With HSE06, we obtain for KLiNb2S6 (space group R3) (+2% biaxial strain in the (10-10) plane) a calculated direct band gap of 2.102 eV. Calculations on Pt2PdFe4Mn (space group Pmmm, No. 47) with MACE-MPA-0 (machine-learned potential) (remark: without LO-TO splitting) yield a top zone-centre optical mode of 210 cm^-1.